Calculated properties

With r2SCAN+rVV10, we obtain for a short-circuited Rh(111)/wurtzite Al0.67Sc0.33N(0001)/Rh(111) capacitor (8 cation planes thick, ordered alloy with zigzag chains of the rarer cation, fcc Rh strained to fit the film, abrupt single-domain model, polarized from bottom to top, with one N moved from the film's outermost layer into the electrode at the bottom interface, one per 83 Å², neutral cell, planes counted from the interface that the polarization points away from) (remark: not checked against measurements) a defect-induced band shift in cation layer 7 with respect to the Fermi level of -0.02 eV and a defect-induced band shift in cation layer 8 with respect to the Fermi level of -0.01 eV.